Computed values

Within r²SCAN, a Ga atom (bonded to 4 O; 2.60 Å from the defect) at an O vacancy holding two H (charge 0; as two H on metals; the missing O was bonded to 3 Ga; nearest metals Ga at 1.9 Å, Ga at 2.2 Å, Ga at 2.6 Å, Ga at 2.7 Å and Ga at 2.9 Å) in Ga2O3 in the amorphous state (remark: not checked against measurements; a learned potential made the glass; with the core hole its sign may differ) is found to have an initial-state chemical shift of the Ga 1s binding energy from its mean in the defect-free film of 0.08 eV and a Ga 1s binding energy shift in the initial-state approximation, relative to the same atom without the defect of -0.12 eV.

Within r²SCAN+rVV10, the reconstructed (101) surface of α-cristobalite SiO2 with NH2, with 4.9 HCl per nm² adsorbed (1.63 nm² cell) (remark: the surface is metastable, as it has a lower form) is found to have a mean QTAIM (Bader) atomic charge in the starting surface, surface N subsequently bonded to 2 added H of -1.61 e and a mean net atomic charge (Bader) after modification, surface N with 2 added H neighbors of -1.12 e.

A Zn atom (neighbours O at 1.90, 1.91, 2.04, 2.19 and 2.43 Å; nearest metal Zn at 2.58 Å; 2.49 Å from the defect) at interstitial H (charge +1; as a hydroxyl; nearest metals Zn at 2.4 Å, Zn at 2.5 Å, In at 2.5 Å, Ga at 2.7 Å and In at 2.7 Å) in amorphous multicomponent oxide with In, Ga and Zn cations in a mole ratio of 2:1:3 was studied in LAK ΔSCF on r²SCAN geometries (remark: not checked against measurements; a learned potential made the glass; includes a lasting rearrangement of the glass; without the cell's charged background, about 0.2 eV higher per unit of positive charge), where its ΔBE(Zn 2p) relative to the Zn mean in the defect-free film equals -0.01 eV.

An O atom (bonded to 4 In at 2.12 to 2.25 Å) in amorphous oxide of In and Zn in the atomic ratio 2:1 (defect-free, quenched sample 8) was studied in r²SCAN (remark: such values missed their lab check; a learned potential made the glass), where its C_Q(¹⁷O) equals -2.79 MHz and its quadrupolar asymmetry equals 0.66.

Within GGA-PBEsol, the band of the Si-N stretch of NH2 bonded to Si (2 modes per cell) at the reacting site before the step N-H* + Hf(NEtMe)4 → N-Hf(NEtMe)3* + HNEtMe on dimerized Si(100)-(2×1) slab with one Si–NH2 and one Si–H bond per dimer (all Si–NH2 on the same side of the row) (1.2 nm² cell) (remark: not checked against measurements) is found to have an out-of-plane IR intensity per cell of 19 km/mol.

(001)-oriented polar orthorhombic Hf0.5Zr0.5O2 (space group Pca2_1) between short-circuited tantalum-terminated TaN(111) electrodes (8 cation planes thick, ordered alloy, rock-salt TaN strained to fit the film, abrupt single-domain model, polarization counted from cubic fluorite, with 1 O added for each outermost cation at its top interface, polarized away from the top interface, planes counted from the interface that the polarization points away from) was studied in r²SCAN+rVV10 (remark: not checked against measurements), where its out-of-plane polar displacement of cations relative to anions in cation layer 1 equals 0.33 Å, its out-of-plane polar displacement of cations relative to anions in cation layer 2 equals 0.30 Å, its out-of-plane polar displacement of cations relative to anions in cation layer 3 equals 0.32 Å, its out-of-plane polar displacement of cations relative to anions in cation layer 4 equals 0.32 Å, its out-of-plane polar displacement of cations relative to anions in cation layer 5 equals 0.33 Å and its out-of-plane polar displacement of cations relative to anions in cation layer 6 equals 0.33 Å.

C substituting for O (CO) in o-hafnium dioxide (space group Pca21, #29) (on the O site with 4 Hf neighbours at a mean 2.18 Å, net spin 0 μB at charge +2 and 1 μB at charge +1, in a metastable form at charge +1) was studied in r²SCAN (remark: it has rearranged away from the named sites; this method missed its lab check), where its E(+2/+1) - E_VBM equals 3.67 eV and its E_CBM - E(+2/+1) equals 1.27 eV.

An O atom (bonded to 1 Ga and 2 Zn; 2.66 Å from the defect) at an O vacancy holding two H (charge +2; as one H on metal and a hydroxyl; the missing O was bonded to 2 In and 2 Zn; nearest metals In at 1.9 Å, Zn at 2.1 Å, Zn at 2.2 Å, Ga at 3.1 Å and In at 3.2 Å) in amorphous multicomponent oxide with In, Ga and Zn cations in a mole ratio of 1:1:4 was studied in r²SCAN (remark: such values missed their lab check; a learned potential made the glass), where its C_Q(¹⁷O) equals 4.57 MHz and its quadrupolar asymmetry equals 0.05.